Calculated properties

Formula  Symmetry  Theory  Remark  Calculated band gap [eV]
quadruple perovskite TmCu3Fe4O12  Im-3  HSE06  4f levels left out  2.0